Simulation summary

Formula & Space group & System & Theory & Remark & Isotropic ⁹¹Zr HFCC [MHz] \\
\hline
ordered Hf0.5Zr0.5O2 & No. 7 & defect pair of substitutional strontium on the hafnium site and substitutional scandium on the hafnium site, polar orthorhombic phase, Hf and Zr in alternate (001) planes, charge 0, spin 1/2, about C1 symmetry, nucleus: Zr with 7 O at 2.02 to 2.32 Å, 2.12 Å from the atom with the most spin & DD-PBE0 on HSE06 geometries & a lower, rearranged state exists; the isotropic part is numerically unsure by about 3 MHz; the isotropic part lacks core polarization & 13.9 \\